Computed values

stannite CZGS, W substitutional on Ge, site fraction 1/4; HSE06 hybrid DFT; lattice parameter a: 5.331 Å; c lattice constant: 10.71 Å; average nearest-neighbor distance at the 4-coordinate dopant site: 2.299 Å; relative change in mean atomic volume: 0.696 %
δ-WN (space group P-6m2), Zn substituting for W, 1 in 18; r2SCAN meta-GGA; lattice parameter a: 2.852 Å; c lattice constant: 2.894 Å; average nearest-neighbor distance at the 6-coordinate dopant site: 2.249 Å; relative change in mean atomic volume: 0.049 %
InAl3PAs3 (space group Pm); r2SCAN meta-GGA; lattice parameter a: 8.104 Å; unit-cell edge length b: 4.051 Å; c lattice constant: 11.47 Å
SnTiNb2S8 (space group C2), Bi substitutional on Sn, site fraction 1/4; r²SCAN+D3(BJ); lattice parameter a: 11.46 Å; unit-cell edge length b: 7.140 Å; c lattice constant: 6.106 Å; average nearest-neighbor distance at the 6-coordinate dopant site: 2.706 Å; relative change in mean atomic volume: 0.794 %
HfPtSe2Te2 (space group P-3m1), Bi substitutional on Te, site fraction 1/8; r²SCAN+rVV10; lattice parameter a: 3.815 Å; c lattice constant: 11.96 Å; average nearest-neighbor distance at the 3-coordinate dopant site: 2.981 Å; relative change in mean atomic volume: -1.180 %
Ta3WMo (space group C2/m); r2SCAN meta-GGA; lattice parameter a: 13.30 Å; unit-cell edge length b: 4.566 Å; c lattice constant: 5.651 Å; density: 16.07 g cm⁻³; mean nearest-neighbor separation: 2.727 Å; β (conventional cell): 97.88 degrees
vanadium sesquisulfide (space group P-1), Cl substitutional on S (site 2 of 3), site fraction 1/18; GGA-PBEsol; lattice parameter a: 5.576 Å; unit-cell edge length b: 5.613 Å; c lattice constant: 6.528 Å; average nearest-neighbor distance at the 4-coordinate dopant site: 2.526 Å; relative change in mean atomic volume: 0.922 %
Ba2SrV2O8 (space group R-3m); HSE06 hybrid DFT; lattice parameter a: 5.762 Å; c lattice constant: 20.96 Å
rhombohedral BiAlO3, Sb substitutional on Bi, 25% Sb-doped; HSE06 hybrid DFT; lattice parameter a: 5.377 Å; c lattice constant: 13.50 Å; average nearest-neighbor distance at the 6-coordinate dopant site: 2.415 Å; relative change in mean atomic volume: 1.305 %
TiRuAl2 (space group F-43m); HSE06 hybrid DFT; lattice parameter a: 6.091 Å; density: 5.965 g cm⁻³; mean nearest-neighbor separation: 2.637 Å; average distance from Ru to its 8 nearest neighbors: 2.637 Å
CoPt6In (space group Pmmm), Ni substitutional on Co, site fraction 1/4; GGA-PBEsol; lattice parameter a: 3.911 Å; unit-cell edge length b: 3.913 Å; c lattice constant: 7.846 Å; average nearest-neighbor distance at the 12-coordinate dopant site: 2.724 Å; relative change in mean atomic volume: -0.093 %
Pd3Se4 (space group I41/amd), Te substitutional on Se, site fraction 1/16; r2SCAN meta-GGA; lattice parameter a: 7.477 Å; c lattice constant: 10.63 Å; average nearest-neighbor distance at the 4-coordinate dopant site: 2.629 Å; relative change in mean atomic volume: 1.288 %